First-principles data

* non-crystalline TiO2 with 4.1 surface OH groups per square nanometer, reaction [C4H10O3P]* + Ru(tmm)(CO)3 → [C4H10O3P]Ru(tmm)(CO)2* + CO (Ru(tmm)(CO)3 = tricarbonyl(trimethylenemethane)ruthenium) at a full inhibitor layer of butylphosphonic acid (bound by BuPO3H2 + OH* → PC4H10O3* + H2O; 3.4 per nm²), less one molecule per cell,, slab cell with a surface area of 1.46 nm²: HSE06-D3(BJ)//r²SCAN+rVV10 (remark: not checked against measurements; one patch of a glass that a learned potential made; the reference layer relaxed to a lower form) ΔE_r for non-interacting reactants going to non-interacting products 0.91 eV
* bare copper(111), reaction RuO4 → RuO3* + O* at a full inhibitor layer of 1-hexyne (bound by BuCCH → C6H9* + ½ H2; 6.1 per nm²), less one molecule per cell,, slab cell with a surface area of 1.48 nm²: r²SCAN+rVV10 (remark: not checked against measurements) energy change of reaction from isolated reactants to adsorbed products -3.37 eV
* bare TiN(100), reaction MoCl5 → MoCl4* + Cl* at a full inhibitor layer of benzenethiol (bound by PhSH → C6H5S* + ½ H2; 2.8 per nm²), less one molecule per cell,, 1.78 nm² cell: r²SCAN+rVV10 (remark: not checked against measurements; the inhibitors move aside, over an unknown barrier) energy change of reaction from isolated reactants to adsorbed products -4.56 eV
* the reaction CH2CHCHCH2O* → CH2CHCCH2O* + H* on Ru(10-15): rev-vdW-DF2 (remark: not checked against measurements) Δ_rE for separately adsorbed species -0.04 eV